Computed values

Q: What does r²SCAN+rVV10 give for an M-phase (P21/c) Hf0.5Zr0.5O2 (111) film with 5 layers of metal ions and vacuum on both sides (Hf and Zr in alternate planes, 2×1 cell, bare) (remark: not checked against measurements; the k-mesh can miss a band edge)?
A: The ionisation energy (mean of both faces) is 7.12 eV, the electron affinity (mean of both faces) is 2.85 eV and the calculated band gap (counting any surface states) is 4.27 eV.

Task: estimate the r²SCAN+rVV10 result for a Pca2_1 ZrO2 (001) slab in vacuum (3 cation layers) (polar axis c, with 2 H2O taken up on each face and 1 × (H⁺ taken off on the positive face and H⁺ added on the negative face) per 27 Å² cell) (remark: the same calculation in HSE06 missed its lab check; sensitive to the arrangement of H; the k-mesh can miss a band edge).
Answer: ionisation energy (from the bulk band edge, polarization's positive face) 6.14 eV and ionisation energy (from the bulk band edge, polarization's negative face) 5.81 eV